First-principles data

| crystal | space group | functional | remark | energy of mixing from Pb3SSe2 and Pb3STe2 in the I4/mmm structure [meV/atom] |
|---|---|---|---|---|
| Pb6S2Te3Se | No. 38 | PBEsol | doubtful: the cell and its end members may not have kept one structure | 11.80 |